First-principles data

Within r2SCAN, AlNbTaW$_5$ (Pm) is found to have a bulk modulus of 254 GPa.
Within MACE-MPA-0 (machine-learned potential), CoCu (P4/nmm) is found to have a bulk modulus of 142 GPa.